{"compound": "orthorhombic PbBr2", "space_group": "Pnma, #62", "system": "ultrathin sheet, 2 layers", "method": "rev-vdW-DF2", "avg. NN distance rNN [Å]": 3.057, "height difference Δz between the highest and lowest atoms [Å]": 9.935, "average spacing between adjacent layers [Å]": 6.529}
{"compound": "monoclinic CdSnO3", "space_group": "C2/m, #12", "system": "(100) face, 5.8 Å film", "method": "DFT-PBE", "avg. NN distance rNN [Å]": 2.122, "geometric slab thickness excluding atomic radii [Å]": 4.748, "shortest nearest-neighbor distance [Å]": 2.013}
{"compound": "ZnSe", "system": "(110) face, 18.3 Å film", "method": "DFT-PBE", "avg. NN distance rNN [Å]": 2.454, "geometric slab thickness excluding atomic radii [Å]": 16.54, "shortest nearest-neighbor distance [Å]": 2.413}
{"compound": "C40 NbSi2", "space_group": "P6_222, #180", "system": "(0001) face, 4.4 Å film", "method": "DFT-PBEsol", "avg. NN distance rNN [Å]": 2.564, "geometric slab thickness excluding atomic radii [Å]": 2.301, "shortest nearest-neighbor distance [Å]": 2.564}
{"compound": "AgGaSeTe", "space_group": "P3m1", "system": "(11-20) surface, 7.7 Å film", "method": "DFT-PBEsol", "avg. NN distance rNN [Å]": 2.491, "geometric slab thickness excluding atomic radii [Å]": 7.886, "shortest nearest-neighbor distance [Å]": 2.444}
{"compound": "trigonal MgCd2Te3", "space_group": "P3m1, #156", "system": "(11-20) face, 9.3 Å film", "method": "DFT-PBE", "avg. NN distance rNN [Å]": 2.795, "geometric slab thickness excluding atomic radii [Å]": 7.512, "shortest nearest-neighbor distance [Å]": 2.762}
{"compound": "monoclinic RuPtGeSi", "space_group": "P2_1, #4", "system": "(001) face, 14.7 Å film", "method": "DFT-PBE", "avg. NN distance rNN [Å]": 2.505, "geometric slab thickness excluding atomic radii [Å]": 13.33, "shortest nearest-neighbor distance [Å]": 2.378}
{"compound": "ordered CoI0.5Cl1.5", "system": "ultrathin sheet", "method": "DFT-PBE", "avg. NN distance rNN [Å]": 2.499, "height difference Δz between the highest and lowest atoms [Å]": 3.031, "length of lattice vector a [Å]": 3.677, "lattice parameter b [Å]": 6.329, "average distance between Cl and its 3 nearest neighbours [Å]": 2.456, "average distance between I and its 3 nearest neighbours [Å]": 2.762}
{"compound": "monoclinic ordered CoGe0.5Si0.5", "space_group": "P2_1, #4", "system": "(100) face, 8.9 Å film", "method": "DFT-PBEsol", "avg. NN distance rNN [Å]": 2.312, "geometric slab thickness excluding atomic radii [Å]": 7.663, "shortest nearest-neighbor distance [Å]": 2.264}
{"compound": "LiIO3", "space_group": "P63", "system": "(10-10) surface, 4.7 Å film", "method": "DFT-PBEsol", "avg. NN distance rNN [Å]": 1.849, "geometric slab thickness excluding atomic radii [Å]": 3.944, "shortest nearest-neighbor distance [Å]": 1.818}
{"compound": "o-HfO2", "space_group": "Pca2_1, #29", "system": "(100) face, 7.8 Å film", "method": "DFT-PBEsol", "avg. NN distance rNN [Å]": 1.986, "geometric slab thickness excluding atomic radii [Å]": 7.285, "shortest nearest-neighbor distance [Å]": 1.955}
{"compound": "In", "space_group": "Im-3m", "system": "(110) surface, 8.1 Å film", "method": "DFT-PBE", "avg. NN distance rNN [Å]": 3.254, "geometric slab thickness excluding atomic radii [Å]": 5.286, "shortest nearest-neighbor distance [Å]": 3.254}
{"compound": "cubic Fe", "space_group": "Fd-3m, #227", "system": "(001) face, 7.7 Å film", "method": "DFT-PBE", "avg. NN distance rNN [Å]": 2.390, "geometric slab thickness excluding atomic radii [Å]": 6.636, "shortest nearest-neighbor distance [Å]": 2.188}
{"compound": "MoReS4", "space_group": "Pmmn", "system": "sheet, 1 layer", "method": "PBE+D3(BJ)", "avg. NN distance rNN [Å]": 2.391, "height difference Δz between the highest and lowest atoms [Å]": 3.304, "length of lattice vector a [Å]": 3.102, "lattice parameter b [Å]": 5.494}
{"compound": "Ni", "system": "(111) slab, about 14 Å thick, with Ru for the outermost Ni", "method": "DFT (LDA)", "avg. NN distance rNN [Å]": 2.422, "height difference Δz between the highest and lowest atoms [Å]": 12.12, "substituent–host NN distance in the slab [Å]": 2.509}
{"compound": "ZrNb3C4", "space_group": "R-3m", "system": "(11-20) surface, 6.4 Å film", "method": "DFT-PBEsol", "avg. NN distance rNN [Å]": 2.121, "geometric slab thickness excluding atomic radii [Å]": 4.759, "shortest nearest-neighbor distance [Å]": 2.061}